Calculated properties

CeO6Pu2 (P-3m1) by HSE06 -> computed energy gap 2.14 eV
GdRbTe3Zn (Cmcm) by r2SCAN+rVV10 -> unsigned on-site spin magnetic moment (Gd, w/ SOC) 6.99 μ_B
AgCaF6K2 (P4/mmm) by r2SCAN -> net magnetization 0.00 μ_B/atom
CeInRu (C2/m) by r2SCAN -> 5s orbital population per In atom (occupied states) 1.1, In 5s-band center vs. E_F (occupied states) -5.96 eV, 5p orbital population per In atom (occupied states) 2.0, In 5p-band center vs. E_F (occupied states) -2.29 eV